When In4N2AsSb in Pmm2 is calculated with DFT-PBEsol, the lowest optical phonon at the zone centre (negative if imaginary) is 43.24 cm⁻¹. We ran DFT-PBEsol on Sn2GeSi in C2 (+2.4% uniaxial strain along [100]) and found that its density of states within about 0.2 eV of the Fermi level is 0.030 states/eV per atom, its energy relative to the unstrained cell is 4.224 meV/atom and its uniaxial stress, positive in tension is 2.015 GPa. We ran CHGNet 0.3.0 (machine-learned potential) on SrAg5 in P6/mmm (remark: without LO-TO splitting) and found that its top optical phonon is 166 cm-1. When InSbS4 in I-4 is calculated with vdW-DF-cx, the computed band gap is 1.9 eV. When TaPt2 in Immm is calculated with MACE-MPA-0 (machine-learned potential) (remark: doubtful: it relaxed to a cell whose proportions differ from the given one's by over 8%), the lowest optical phonon at the zone centre (negative if imaginary) is 90.75 cm⁻¹. We ran evGW@r2SCAN on K2InH5 in P4/mmm and found that its computed band gap is 4.0 eV. When C2N2 in Pbca is calculated with HSE06+D3, the lattice constant b is 7.178 Å, the lattice constant c is 6.344 Å, the density is 1.243 g/cm³, the mean distance to the nearest neighbour is 1.153 Å, the shortest distance from C to its first shell of neighbours is 1.153 Å and the longest distance from C to its first shell of neighbours is 1.153 Å. When Cd6STe5 in C2/m is calculated with MACE-MPA-0 (machine-learned potential), the energy of formation is -0.3 eV/atom. We ran HSE06+D3(BJ) on KSeS7 in Cm and found that its energy of formation is -0.2 eV/atom. We ran DFT-PBEsol on Cs2LaBiTe4 in P2/m and found that its hole mass (harmonic mean over directions) is 0.539 m_e, its shear modulus (Hill average) is 13.95 GPa, its Young's modulus (Hill average) is 35.67 GPa, its Poisson's ratio (Hill average) is 0.279 and its longitudinal speed of sound in a polycrystal is 2.820 km/s. We ran SCAN on fcc Ag (+1.6% [111] uniaxial strain) and found that its resistivity times mean free path, ρλ (in the basal plane) is 8.437 10⁻¹⁶ Ω m², its resistivity times mean free path, ρλ (along c) is 8.569 10⁻¹⁶ Ω m², its energy relative to the unstrained cell is 1.131 meV/atom and its uniaxial stress, positive in tension is 1.723 GPa. We ran vdW-DF on TlBiCl6 in P312 (remark: without LO-TO splitting) and found that its top optical phonon is 238 cm-1. We ran DFT-PBEsol on Au5Al in P4/mmm and found that its density of states within about 0.2 eV of the Fermi level is 0.273 states/eV per atom, its Drude plasma energy (mean over directions) is 7.029 eV, its Drude plasma energy (in the basal plane) is 7.386 eV, its resistivity times mean free path, ρλ (mean over directions) is 11.00 10⁻¹⁶ Ω m², its resistivity times mean free path, ρλ (in the basal plane) is 10.15 10⁻¹⁶ Ω m² and its resistivity times mean free path, ρλ (along c) is 13.19 10⁻¹⁶ Ω m². When Zr3C2 in P-3m1 (+0.75% (11-20) biaxial strain) is calculated with DFT-HSE06, the density of states within about 0.2 eV of the Fermi level is 0.425 states/eV per atom, the energy relative to the unstrained cell is 1.700 meV/atom and the mean in-plane stress, positive in tension is 2.288 GPa. We ran DFT (LDA) on LaSbS2F2 in Pmn21 and found that its computed smallest direct gap is 1.689 eV. When YPd4Ag in F-43m is calculated with vdW-DF3-opt1, the density of states within about 0.2 eV of the Fermi level is 0.782 states/eV per atom. We ran DFT-PBEsol on Fe4Ir in I4/m (+2% [110] uniaxial strain) (remark: without LO-TO splitting) and found that its top optical phonon is 299 cm-1. We ran DFT-r2SCAN on MgZn4Te2Se3 in P1 and found that its volume is 26 Å³/atom. We ran DFT-PBEsol on MgTaAu2 in I4/mmm and found that its energy of formation is -0.2 eV/atom. When TiAg2Au in Fmmm is calculated with DFT-PBEsol (remark: doubtful: it relaxed to a cell whose proportions differ from the given one's by over 8%), the net moment is 0.1 μB/atom. When Al3BN2P2 in P-4m2 is calculated with DFT-PBEsol, the elastic constant C33 is 210.9 GPa, the elastic constant C44 is 121.7 GPa, the Poisson's ratio (Hill average) is 0.246, the Vickers hardness (empirical estimate) is 13.99 GPa, the longitudinal speed of sound in a polycrystal is 9.675 km/s and the transverse speed of sound in a polycrystal is 5.616 km/s. When BiSeCl in R3m is calculated with rev-vdW-DF2, the lowest optical phonon at the zone centre (negative if imaginary) is 98.09 cm⁻¹, the mean lattice thermal conductivity at 300 K is 3.198 W/(m K), the lattice thermal conductivity across the c axis at 300 K is 4.312 W/(m K), the lattice thermal conductivity along the c axis at 300 K is 0.970 W/(m K) and the mean lattice thermal conductivity at 300 K with a single isotope of each element is 3.223 W/(m K). We ran PBEsol+D3(BJ) on MgZnS2 in R3m (-3% (0001) biaxial strain) and found that its energy relative to the unstrained cell is 14.57 meV/atom and its mean in-plane stress, positive in tension is -3.986 GPa. When RbCsAgAu3P2 in Cm is calculated with DFT-r2SCAN (remark: doubtful), the mean electron mass is 0.24 m_e. We ran DFT-HSE06 on HfTiSn2C4 in P3m1 (-2% (11-20) biaxial strain) and found that its computed band gap is 1.8 eV. We ran DFT-HSE06 on TiSiC2 in P3m1 (P = 6 GPa) and found that its computed smallest direct gap is 1.683 eV. When KNaLiVS4 in I-4 is calculated with DFT-PBEsol, the volume is 23 Å³/atom. We ran SevenNet-0 (machine-learned potential) on TiWCN in Amm2 and found that its bulk modulus is 261 GPa. We ran DFT-HSE06 on TlCuHfSe3 in Cmcm and found that its computed smallest direct gap is 1.179 eV. We ran vdW-DF-C09 on La2RhAu in Amm2 (remark: doubtful: it includes the strain energy of another functional's geometry) and found that its energy of formation is -0.7 eV/atom. We ran DFT-PBEsol on InAl3N2P2 in P3m1 and found that its volume is 16 Å³/atom. When CuWSe4 in P2/c is calculated with DFT (LDA), the volume is 19 Å³/atom.